LiTaRuGe (space group No. 216) by PBEsol → hole mass (harmonic mean over directions) 0.593 m_e, shear modulus (Hill average) 87.18 GPa, Young's modulus (Hill average) 227.0 GPa, elastic constant C11 257.6 GPa, elastic constant C12 157.3 GPa